Computed values

Within r2SCAN, Mo2Si (312) in I4/mcm is found to have a surface energy γ of 2.56 J/m2. Nb2PtTe6 (40-3) in C2/m was studied in r2SCAN+D4, where its surface energy γ equals 0.25 J/m2. Zn3O(SO4)2 (101) in P21/m was studied in r2SCAN, where its surface energy γ equals 0.52 J/m2. CuMg2InSe4 (31-3) in Cm was studied in r2SCAN+rVV10, where its surface energy γ equals 0.59 J/m2. Within r2SCAN, LuTiTaO6 (111) in P21/c is found to have a surface energy γ of 1.30 J/m2. Within r2SCAN+rVV10, Tb2MgNi2 (211) in P4/mbm (no spin) is found to have a surface energy γ of 1.38 J/m2. antifluorite Rb2Te (110) was studied in r2SCAN, where its surface energy γ equals 0.19 J/m2. Within r2SCAN+rVV10, SrZnOSe (20-21) in P63mc is found to have a surface energy γ of 0.81 J/m2. BaNb2O6 (010) in Pbam was studied in r2SCAN, where its surface energy γ equals 0.76 J/m2. Within r2SCAN, Hf5N2 (0001) in R-3m is found to have a surface energy γ of 2.09 J/m2. Within PBEsol, the (20-1) surface of Cu2ZrTe3 in C2/m is found to have a surface energy γ of 0.22 J/m2. Within r2SCAN, the (201) surface of CaBr4 in C2/m is found to have a surface energy γ of 0.12 J/m2. LaPt2B (11-20) in P6222 was studied in r2SCAN, where its surface energy γ equals 1.28 J/m2. CsCl-type NiSi (221) (no spin) was studied in r2SCAN (remark: perhaps lowered by a distortion), where its surface energy γ equals 0.44 J/m2. Bi2TeO6 (131) in Cmce was studied in r2SCAN, where its surface energy γ equals 0.91 J/m2. DyTcFe (101) in Imma was studied in r2SCAN, where its surface energy γ equals 2.03 J/m2. Within r2SCAN, BaCrTeO6 (021) in C2 (remark: may be polar) is found to have a surface energy γ of 0.63 J/m2. Within r2SCAN, the (011) surface of HoY7O12 in I212121 is found to have a surface energy γ of 1.36 J/m2. Within r2SCAN, CdTeO4 (100) in Pbcn is found to have a surface energy γ of 0.75 J/m2. Within r2SCAN, the (10-11) surface of MgRhP in P-62m is found to have a surface energy γ of 1.29 J/m2. Within r2SCAN, pyrite-type ZnSe2 (210) is found to have a surface energy γ of 0.26 J/m2. Within r2SCAN, ScCo3C (111) in Pm-3m is found to have a surface energy γ of 2.30 J/m2. Within r2SCAN, Mg3Ga2S6 (10-10) in R3 is found to have a surface energy γ of 0.56 J/m2. The (11-20) surface of Mg3Rh4Sb in R-3m was studied in r2SCAN, where its surface energy γ equals 1.63 J/m2.